{"formula": "(-111) surface of monoclinic HfO2, hydroxylated with 2.3 terminal and 2.3 bridging OH groups per nm², after addition of 6.1 HCl per nm²", "case": "recoil ejection of HCl from the surface, kick to the intact HCl along +normal (outward), no covalent anchoring, Cl topmost atom, cell area 1.31 nm², 0 K", "xc": "PBEsol on r²SCAN geometries", "remark": "not checked against measurements", "unrelaxed binding energy of HCl (cost of removal as a neutral unit, all atoms fixed) [eV]": 0.40}
{"formula": "surface obtained by adding 7.1 Cl atoms per nm² to bare W(110)", "case": "recoil ejection of W from the surface, outward normal recoil of W (10 W-W, 2 W-Cl surface bonds, depth 1.93 Å below the top atom), cell area 0.85 nm², 0 K", "xc": "DFT (r2SCAN)", "remark": "this method missed its lab check on differences between elements' cohesive energies; the free atom's calculated spin isn't the real one's", "unrelaxed removal energy of neutral W (all atoms fixed) [eV]": 9.20}
{"formula": "2×1 reconstructed Si0.5Ge0.5(100) surface, each dimer atom bearing one H, with Cl substituted for H at a density of 0.8 per square nanometre", "case": "recoil ejection of Cl from the surface, PKA: outermost Cl with 1 Cl–Si bond to the surface, direction: outward normal, cell: 1.22 nm², temperature: 0 K", "xc": "HSE06 on r²SCAN geometries", "remark": "not checked against measurements", "unrelaxed removal energy of neutral Cl (all atoms fixed) [eV]": 4.18}
{"formula": "Si(110), with one H on each top Si atom, then modified (added HCl: 2.4 per nm²)", "case": "recoil ejection of Cl from the surface, kick along the outward normal to the Cl atom, which has 1 Cl-Si bond to the surface and lies 1.01 Å below the highest atom, 1.25 nm² cell at 0 K", "xc": "r²SCAN+rVV10 on r²SCAN geometries", "remark": "the same calculation in r2SCAN missed its lab check on differences between elements' cohesive energies", "unrelaxed removal energy of neutral Cl (all atoms fixed) [eV]": 4.65}